We ran r2SCAN+U on Ba2 Co1 O6 Tc1 (Fm-3m) and found that its mass density is 6.67 g/cm^3.
We ran HSE06 on Ag5Cl7 (P-1) and found that its volume is 25.5 Å³/atom.